When Sc,V-codoped polar orthorhombic Hf₀.₅Zr₀.₅O₂ (Pca2₁) with 9.38% Sc and 9.38% V on the cation sites (unstressed, one Hf₁₃Zr₁₃Sc₃V₃O₆₄ special quasi-random structure, single-domain, long axis labelled 1, positive 3 along the polarization relative to the fluorite parent phase) is calculated with DFT-LDA (remark: not checked against measurements; functionals disagree widely), the d33,f piezo coefficient of a clamped thin film (c-axis direction) is -4.73 pm/V.
When La,V-codoped polar orthorhombic HfO₂ (Pca2₁) with 6.25% La and 6.25% V on the cation sites (unstressed, one Hf₂₈La₂V₂O₆₄ special quasi-random structure, single-domain, long axis labelled 1, positive 3 along the polarization relative to the fluorite parent phase) is calculated with DFT-LDA (remark: not checked against measurements; functionals disagree widely), the d33,f piezo coefficient of a clamped thin film (c-axis direction) is -5.50 pm/V.